Computed values

crystal; symmetry; method; bulk resistivity times mean free path along the axis where the product is largest [×10⁻¹⁶ Ω m²]
Ag4ZnAl7; P-3m1, no. 164; r2SCAN; 21.2